Computed values

Crystal & System & Functional & Remark & Result \\
\hline
vacant Si site near the boundary between HfSiO₄ and a Si(001) substrate & 4.6 Å into the Si from interface 1, the upper (001) face of Si against HfSiO4, at a site bonded to 4 Si & DFT-HSE06 & one site in one model; one charge is only metastable; a nearby site is lower; a lower state of another sort isn't counted; not converged with the cell's size; this method missed its lab check & vertical level above valence band of Si (charge +2 to +1) 0.01 eV; relaxation energy after the vertical transition (charge +2 to +1) 0.17 eV; mass-weighted displacement ΔQ between the charge states (+2/+1) 2.4 amu^½ Å \\
vacant Si site near the boundary between Al₂O₃ and a Si(001) substrate & 4.6 Å into the Si from interface 2, the lower (001) face of Si against Al2O3, at a site bonded to 4 Si & DFT-HSE06 & one site in one model; this method missed its lab check & vertical level above valence band of Si (charge +1 to 0) 0.33 eV; relaxation energy after the vertical transition (charge +1 to 0) 0.34 eV; mass-weighted displacement ΔQ between the charge states (+1/0) 6.3 amu^½ Å \\